First-principles data

compound  space group  case  method  remark  result  experimental value
Ni3Cu3Sn2  P-6m2  Ag_Cu, dopant: Ag, 11.1%  DFT (PBEsol)  -  density of states within about 0.4 eV of the Fermi level 0.525 states/eV per atom  -
HfSnSi2O8  I-4m2  neutral Si_Sn, 48-site supercell, all Δμ = 0 relative to the elemental phases  revPBE  doubtful: it includes the strain energy of another functional's geometry  formation energy -0.7 eV  -
SrRu2As2  I4/mmm  -  r2SCAN meta-GGA  -  volume 20 Å³/atom  -
FeNiTlS2  I-4m2  -  DFT (PBE)  not the ground state  net magnetic moment 0.4 μB/atom  -
MgCdZnS3  P3m1  -  LAK  -  calculated widest gap near the Fermi level 2.718 eV; calculated gap between filled and empty levels 2.718 eV  -
In7As2Sb5  R3m  Pb substituting for In (site 4 of 7), 4.76% Pb  PBE+D3  doubtful  net spin moment of the cell 0.000 μB; largest spin moment on one atom 0.000 μB  -
Ti2HgSn  Pmmm  Bi_Sn, dopant: Bi, 12.5%  DFT (PBEsol)  -  lattice constant a 3.007 Å; lattice constant b 4.115 Å; lattice constant c 5.936 Å; mean distance from the doped site to its 12 nearest neighbours 3.002 Å; change in volume per atom 0.910 %  -
lutetium orthotantalate(010) surface  Pc  5.0 Å thick layer  DFT-LDA  -  surface energy 1.0 J/m2  -
chalcopyrite silver gallium disulfide(110) surface  -  4.1 Å thick layer  DFT (PBE)  -  calculated band gap 2.5 eV  bulk AgGaS2 (I-42d): band gap = 2.64 eV (300 K, direct, absorption)
ordered GaTe0.5Se0.5  -  sheet  r2SCAN meta-GGA  -  lattice constant a 3.934 Å; height between the outermost atoms 4.844 Å  -
SrMn2As2  P-3m1  neutral V_As, biaxial ε∥ = -1.6%, (0001) plane in the ordered lattice's basis, cell size 30 atoms, μi at pure-element values  SevenNet-0 (machine-learned potential)  -  formation energy 3.1 eV  -
BiSbSe2Te  R3m  sheet, 2 layers  PBEsol+D3(BJ)  -  ionization energy 5.4 eV  -
MgCd2Se3(10-10) surface  P63mc  7.5 Å thick layer  DFT (PBE)  -  mean distance to the nearest neighbour 2.579 Å; distance between the film's outermost nuclei 5.632 Å; shortest distance between two atoms 2.491 Å  -
MoAl5  P6322  Cd substituting for Al (site 2 of 3), 1 in 30  SCAN  doubtful: it includes the strain energy of another functional's geometry  substitution energy 1.4 eV  -
calcium dihydride(110) surface  Fm-3m  11.4 Å thick layer  DFT-LDA  doubtful: it includes the strain energy of another functional's geometry  surface energy 0.7 J/m2  -
ZrNb3C2N2  P3m1  neutral H interstitial, 32-atom cell, from the pure elements  DFT (PBEsol)  -  formation energy 0.8 eV  -